DFT results

Calculations on GaPd3 in Pm-3m, #221 with r²SCAN yield a D(E) averaged from about 0.2 eV below to about 0.2 eV above EF of 0.830 states/eV per atom, an average band velocity magnitude at EF of 3.471 10⁵ m/s, a Hill shear modulus of 46.10 GPa, a Young's modulus (Voigt–Reuss–Hill average) of 127.3 GPa, an elastic tensor component C11 of 209.6 GPa and an elastic tensor component C12 of 162.7 GPa.

With GW (G0W0 from r2SCAN), we obtain for CaBaGeS4 in P21/m, #11 (-2% uniaxial strain along [100]) a computed minimum direct band gap of 4.442 eV.

Calculations on TaHf2S2Se4 in P3m1, #156 with rev-vdW-DF2 yield an atomic volume of 22.8 Å³/atom.

Calculations on CuCsC2 in P4/mmm, #123 with GGA-PBEsol yield a Hill shear modulus of 13.15 GPa, a Young's modulus (Voigt–Reuss–Hill average) of 34.39 GPa, an elastic tensor component C11 of 24.96 GPa, an elastic tensor component C12 of 14.81 GPa and an elastic tensor component C13 of 0.20 GPa.

Calculations on CdAuKS2 in P2/c, #13 with PET-MAD-S 1.6 (machine-learned potential) yield a lowest optical phonon frequency at Γ (imaginary shown as negative) of 47.14 cm-1.

Calculations on Ca4PSe2Cl in I4/mmm, #139 with MACE-MPA-0 (machine-learned potential) yield a Hill shear modulus of 28.34 GPa, a Young's modulus (Voigt–Reuss–Hill average) of 69.91 GPa, an elastic tensor component C11 of 101.5 GPa, an elastic tensor component C12 of 22.79 GPa, an elastic tensor component C13 of 18.89 GPa and an elastic tensor component C33 of 74.01 GPa.

With vdW-DF-C09, we obtain for BaLa2O4 in Cmcm (+1.5% uniaxial strain along [100], other dimensions held) a directionally averaged hole effective mass (harmonic mean) of 1.786 m_0.

Calculations on Ru5Rh in Cmmm, #65 with mBEEF yield a computed electronic band gap of 0.00 eV.